DFT results

a single Mg adatom at an A step (with a square microfacet) of Ag(111) / transition-state theory on RPBE with r²SCAN+rVV10's prefactor (remark: the same calculation in r2SCAN+rVV10 missed its lab check on barriers; only a scale, as the barrier is under 3 kT) / hop frequency per pathway on the terrace at 25 °C: 5.4e+11 s⁻¹ / hop frequency per pathway on the terrace at 100 °C: 7.1e+11 s⁻¹ / hop frequency per pathway on the terrace at 250 °C: 9.7e+11 s⁻¹ / hop frequency per pathway on the terrace at 400 °C: 1.2e+12 s⁻¹
stepped Ni(100) surface with a single Au adatom at a close-packed step / transition-state theory on r²SCAN+rVV10 with RPBE's prefactor (remark: this method missed its lab check on barriers) / hop frequency per pathway on the terrace at 25 °C: 160 s⁻¹ / hop frequency per pathway on the terrace at 100 °C: 17000 s⁻¹ / hop frequency per pathway on the terrace at 250 °C: 3.3e+06 s⁻¹ / hop frequency per pathway on the terrace at 400 °C: 6.1e+07 s⁻¹
isolated Au adatom at the B-type step (triangular microfacet) on Ru(0001) / transition-state theory on r²SCAN+rVV10 with PBEsol's prefactor (remark: this method missed its lab check on barriers; the program warned about an electronic state; the slab's magnetism may be an artefact) / hop frequency per pathway on the terrace at 25 °C: 9.2e+09 s⁻¹ / hop frequency per pathway on the terrace at 100 °C: 2.4e+10 s⁻¹
isolated Ag adatom at the B-type step (triangular microfacet) on Au(111) / transition-state theory on PBEsol with r²SCAN+rVV10's prefactor (remark: the same calculation in r2SCAN+rVV10 missed its lab check on barriers; only a scale, as the barrier is under 3 kT) / hop frequency per pathway on the terrace at 100 °C: 9.7e+10 s⁻¹ / hop frequency per pathway on the terrace at 250 °C: 2e+11 s⁻¹ / hop frequency per pathway on the terrace at 400 °C: 3.1e+11 s⁻¹
stepped V(110) surface with a single Sb adatom at a close-packed step / transition-state theory on PBEsol (remark: the same calculation in r2SCAN+rVV10 missed its lab check on barriers) / hop frequency per pathway on the terrace at 25 °C: 1.5e+10 s⁻¹ / hop frequency per pathway on the terrace at 100 °C: 3.8e+10 s⁻¹
single Ag adatom at a type-A step edge (square microfacet) of Rh(111) / transition-state theory on r²SCAN+rVV10 with PBEsol's prefactor (remark: this method missed its lab check on barriers; the slab's magnetism may be an artefact) / hop frequency per pathway on the terrace at 25 °C: 4.2e+10 s⁻¹
isolated Fe adatom at the B-type step (triangular microfacet) on Ir(111) / transition-state theory on RPBE with r²SCAN+rVV10's prefactor (remark: the same calculation in r2SCAN+rVV10 missed its lab check on barriers) / hop frequency per pathway on the terrace at 25 °C: 2.6e+08 s⁻¹ / hop frequency per pathway on the terrace at 100 °C: 1.7e+09 s⁻¹ / hop frequency per pathway on the terrace at 250 °C: 1.4e+10 s⁻¹ / hop frequency per pathway on the terrace at 400 °C: 4.7e+10 s⁻¹
single Hf adatom at a type-A step edge (square microfacet) of Co(0001) / transition-state theory on r²SCAN+rVV10 with RPBE's prefactor (remark: this method missed its lab check on barriers) / hop frequency per pathway on the terrace at 25 °C: 6.7e+09 s⁻¹ / hop frequency per pathway on the terrace at 100 °C: 2e+10 s⁻¹ / hop frequency per pathway on the terrace at 250 °C: 6.9e+10 s⁻¹
single Pt adatom at a type-A step edge (square microfacet) of Os(0001) / transition-state theory on r²SCAN+rVV10 (remark: this method missed its lab check on barriers) / hop frequency per pathway on the terrace at 25 °C: 190000 s⁻¹ / hop frequency per pathway on the terrace at 100 °C: 5e+06 s⁻¹ / hop frequency per pathway on the terrace at 250 °C: 2.1e+08 s⁻¹ / hop frequency per pathway on the terrace at 400 °C: 1.6e+09 s⁻¹
single Mn adatom at a type-A step edge (square microfacet) of Mg(0001) / transition-state theory on RPBE with r²SCAN+rVV10's prefactor (remark: the same calculation in r2SCAN+rVV10 missed its lab check on barriers; the adatom is metastable, as it's lower once it enters or rearranges the surface; only a scale, as the barrier is under 3 kT) / hop frequency per pathway on the terrace at 25 °C: 7.9e+11 s⁻¹ / hop frequency per pathway on the terrace at 100 °C: 8.7e+11 s⁻¹ / hop frequency per pathway on the terrace at 250 °C: 9.7e+11 s⁻¹ / hop frequency per pathway on the terrace at 400 °C: 1e+12 s⁻¹
stepped W(110) surface with a single Sb adatom at a close-packed step / transition-state theory on RPBE with r²SCAN+rVV10's prefactor (remark: the same calculation in r2SCAN+rVV10 missed its lab check on barriers) / hop frequency per pathway on the terrace at 25 °C: 62 s⁻¹ / hop frequency per pathway on the terrace at 100 °C: 8000 s⁻¹ / hop frequency per pathway on the terrace at 250 °C: 2.1e+06 s⁻¹ / hop frequency per pathway on the terrace at 400 °C: 4.4e+07 s⁻¹
lone aluminum adatom at a B step on Al(111) whose edge has germanium in every second site / transition-state theory on PBEsol with r²SCAN+rVV10's prefactor (remark: the same calculation in r2SCAN+rVV10 missed its lab check on barriers; the adatom is metastable, as it's lower once it enters or rearranges the surface; the added element's arrangement is assumed; only a scale, as the barrier is under 3 kT) / hop frequency per pathway on the terrace at 25 °C: 1e+12 s⁻¹ / hop frequency per pathway on the terrace at 100 °C: 1.4e+12 s⁻¹ / hop frequency per pathway on the terrace at 250 °C: 1.9e+12 s⁻¹ / hop frequency per pathway on the terrace at 400 °C: 2.2e+12 s⁻¹
a single Al adatom at an A step (with a square microfacet) of Re(0001) / transition-state theory on r²SCAN+rVV10 (remark: this method missed its lab check on barriers) / hop frequency per pathway on the terrace at 25 °C: 1.5e+10 s⁻¹ / hop frequency per pathway on the terrace at 100 °C: 4.5e+10 s⁻¹ / hop frequency per pathway on the terrace at 250 °C: 1.5e+11 s⁻¹
a single Sn adatom at a B step (with a triangular microfacet) of Ti(0001) / transition-state theory on RPBE with PBEsol's prefactor (remark: the same calculation in r2SCAN+rVV10 missed its lab check on barriers; the adatom is metastable, as it's lower once it enters or rearranges the surface) / hop frequency per pathway on the terrace at 25 °C: 2.8e+10 s⁻¹ / hop frequency per pathway on the terrace at 100 °C: 6.6e+10 s⁻¹